crystal & space group & case & theory & remark & result \\
\hline
Ca3SeC3 & No. 187 & -0.75% uniaxial strain along [0001] & HSE06 & - & avg. transverse strain ε_T 0.084 % \\
Hf3AuAl3Si2 & No. 189 & - & TPSS & - & electronic density of states near the Fermi level (within about 0.2 eV) 0.540 states/eV per atom \\
ordered Sn0.625Ge0.375 & No. 1 & - & HSE06 & - & calculated energy gap 0.00 eV \\
La5Ta2O12 & No. 12 & - & PBEsol & - & G_Hill 54.98 GPa; VRH Young's modulus 146.2 GPa; isotropic Poisson ratio (VRH) 0.330; aggregate compressional wave velocity V_P 5.506 km/s; transverse elastic wave velocity in the polycrystal 2.773 km/s; Debye temperature (elastic) 373.2 K \\
PdGeF6 & No. 166 & - & MS0 & doubtful: it relaxed to a cell whose proportions differ from the given one's by over 8% & electron effective mass m* 0.87 m_e \\
Cd6ZrO8 & No. 225 & - & MACE-MPA-0 (machine-learned potential) & - & minimum optical phonon frequency ω_min at the Γ point (imaginary modes negative) 53.75 cm⁻¹ \\
MgBeSbH & No. 156 & - & PBEsol & - & cell volume per atom 15.2 Å³/atom \\
ScNiGe & No. 189 & - & r²SCAN+rVV10 & - & cell volume per atom 15.3 Å³/atom \\
ordered Sn0.25Si0.75 & No. 156 & +0.75% biaxial strain in the (0001) plane & B1WC & doubtful & calculated energy gap 0.71 eV \\
ordered Mg0.75Hg0.25Te & No. 215 & +3% uniaxial strain along [001] & r2SCAN & without LO-TO splitting & highest phonon wavenumber at q = 0 (without LO–TO splitting) 269 cm⁻¹ \\
TiCoAl2 & P4/mmm & - & rSCAN & - & electronic density of states near the Fermi level (within about 0.2 eV) 0.702 states/eV per atom; average band velocity magnitude at E_F 3.617 10⁵ m/s; spin polarisation in the vicinity of the Fermi level -24.70 %; highest spin moment of any atom 1.581 μ_B \\
ScPtPdIn & No. 216 & -2.4% biaxial strain in the (111) plane & WC & - & electronic density of states near the Fermi level (within about 0.2 eV) 0.471 states/eV per atom; average band velocity magnitude at E_F 6.609 10⁵ m/s \\
Sn7Se2Te5 & No. 12 & +1.5% shear strain between [100] and [010] & LDA & - & energy relative to the unstrained structure 1.194 meV per atom; shear stress component 0.878 GPa \\
Zr2N2O & No. 139 & - & SevenNet-l3i5 (machine-learned potential) & - & second-order elastic constant C44 16.10 GPa; isotropic Poisson ratio (VRH) 0.396; aggregate compressional wave velocity V_P 6.704 km/s; transverse elastic wave velocity in the polycrystal 2.786 km/s; Debye temperature (elastic) 356.0 K \\
YAlF6 & Fm-3m & -3% biaxial strain in the (001) plane & r2SCAN & - & energy relative to the unstrained structure 26.63 meV per atom; direction-averaged in-plane stress σ_ip (positive for tension) -9.767 GPa \\
In2S3 (diindium trisulfide) & No. 167 & -2% biaxial strain in the (11-20) plane & MACE-MPA-0 (machine-learned potential) & - & energy relative to the unstrained structure 6.004 meV per atom; direction-averaged in-plane stress σ_ip (positive for tension) -2.173 GPa \\
SnSiSSe3 & No. 8 & - & r²SCAN+D3(BJ) & - & cell volume per atom 23.1 Å³/atom \\
SiGe3 & R3m & +3% biaxial strain in the (0001) plane & r2SCAN & - & ε_⊥ (normal to the (0001) plane) -0.939 % \\
IrB2 (iridium diboride) & No. 194 & - & PBEsol & - & formation energy per atom -0.08 eV atom⁻¹ \\
AgScS2 & No. 156 & - & r2SCAN & - & second-order elastic constant C13 55.97 GPa; second-order elastic constant C33 123.1 GPa; second-order elastic constant C44 10.20 GPa; isotropic Poisson ratio (VRH) 0.374; aggregate compressional wave velocity V_P 4.857 km/s; transverse elastic wave velocity in the polycrystal 2.176 km/s \\
Nb2CN & No. 59 & - & PBEsol & - & electronic density of states near the Fermi level (within about 0.2 eV) 0.417 states/eV per atom \\
Pb2HgSn2S5 & No. 166 & - & r2SCAN & - & formation energy per atom -0.45 eV atom⁻¹ \\
HfGe3O8 & No. 10 & - & GAM & - & formation energy per atom -1.81 eV atom⁻¹ \\
ordered Mg0.6Zn0.2Cd0.2 & No. 8 & - & PBEsol & doubtful: it relaxed to a cell whose proportions differ from the given one's by over 8% & cell volume per atom 20.6 Å³/atom \\
LaCo5Al2 & I4/mmm & - & r2SCAN & - & cell volume per atom 13.4 Å³/atom \\
InGa3Se4Te2 & No. 8 & - & r2SCAN & - & m_h* (harmonic average over directions) 0.790 m_e \\
AlInNb2O8 & Cm & - & LDA & - & cell volume per atom 12.6 Å³/atom \\
PtAu2Al & No. 140 & - & r2SCAN & - & electronic density of states near the Fermi level (within about 0.4 eV) 0.361 states/eV per atom \\
FeIr5 & No. 65 & +2.4% uniaxial strain along [100], other dimensions held & r2SCAN & - & magnetization M 0.00 μB per atom \\
AgSnGaF6 & No. 149 & at 5 GPa & HSE06+BSE & - & binding energy E_b of the lowest-energy direct exciton 1.428 eV; refractive index at 589 nm including excitonic effects 1.869 \\
Cd3SSe2 & No. 12 & - & PET-OMat-S (machine-learned potential) & - & cell volume per atom 22.9 Å³/atom \\
ordered Sn0.625Si0.375 & No. 6 & - & PBEsol & - & minimum optical phonon frequency ω_min at the Γ point (imaginary modes negative) 27.46 cm⁻¹ \\